First-principles data

Hf2Pt2ZnHg in P-1 was studied in LDA, where its density of states within about 0.4 eV of the Fermi energy equals 0.432 states/eV per atom.